DFT results

* (11-20)-oriented trigonal Zn3HgSTe3 surface [P3m1], 4.2 Å thick: DFT (r2SCAN) surface energy σ 0.13 J m-2
* (100)-oriented tetragonal HgCdS2 surface [P-4m2], 10.4 Å thick: DFT (LDA) (remark: doubtful: it includes the strain energy of another functional's geometry) surface energy σ 0.44 J m-2
* (010)-oriented monoclinic Au4PdSc surface [C2/m], 8.6 Å thick: r2SCAN+D3(BJ)-ATM surface energy σ 1.43 J m-2
* (100)-oriented monoclinic InSeO3F surface [P2_1/m], 8.4 Å thick: r2SCAN+rVV10 surface energy σ 0.58 J m-2
* (100)-oriented orthorhombic CuPd2Zr surface [Pmmn], 6.8 Å thick: r2SCAN+SOC (remark: doubtful: it includes the strain energy of another functional's geometry) surface energy σ 1.63 J m-2
* PdZrAs2 [P4/nmm], (100) surface, 5.8 Å film: PET-OMat-S (machine-learned potential) surface energy σ 1.11 J m-2
* (100)-oriented tetragonal CrTiHf2N4 surface [I-4m2], 10.9 Å thick: DFT (PBEsol) surface energy σ 1.41 J m-2
* WPt3 [Pmmn], (100) surface, 4.5 Å film: MACE-MPA-0 (machine-learned potential) surface energy σ 1.80 J m-2
* (110)-oriented tetragonal SnPb3S2Se2 surface [P4/mmm], 6.0 Å thick: DFT (LDA) (remark: doubtful: it includes the strain energy of another functional's geometry) surface energy σ 0.29 J m-2
* (010)-oriented monoclinic In5ZnPd6 surface [C2/m], 13.7 Å thick: hybrid DFT (HSE06) (remark: doubtful: it includes the strain energy of another functional's geometry) surface energy σ 0.91 J m-2
* (010)-oriented orthorhombic ZnAu4Ge surface [Fddd], 8.9 Å thick: DFT (PBEsol) surface energy σ 0.98 J m-2
* (10-11)-oriented rhombohedral Ag6Au8Pt surface [R-3], 11.7 Å thick: PET-OMAD-S (machine-learned potential) surface energy σ 1.09 J m-2
* (10-10)-oriented rhombohedral Al4PtSi surface [R-3m], 4.9 Å thick: MACE-MPA-0 (machine-learned potential) surface energy σ 1.15 J m-2
* (100)-oriented tetragonal Al2Ni2Y surface [I4/mmm], 7.9 Å thick: DFT (LDA) (remark: doubtful: it includes the strain energy of another functional's geometry) surface energy σ 1.80 J m-2
* Hf6Zn7 [R-3m], (10-11) surface, 8.8 Å film: vdW-DF2 (remark: doubtful: it includes the strain energy of another functional's geometry) surface energy σ 1.65 J m-2
* (110)-oriented tetragonal CuPdHf surface [P4/mmm], 7.1 Å thick: DFT (r2SCAN) surface energy σ 1.70 J m-2